* rhombohedral YSc2Ga2N5 [R-3m]: DFT (PBEsol) directionally averaged hole effective mass (harmonic mean) 0.648 m0
* monoclinic LiNbSe3 [C2/c]: DFT (PBE) (remark: doubtful: it includes the strain energy of another functional's geometry) E − E(C2/m ordering) 39.63 meV/atom